{"compound": "MgHf5Ir6", "space_group": "Immm", "method": "r2SCAN", "ε_1 at 633 nm": 1.9, "ε_2 at 633 nm": 20}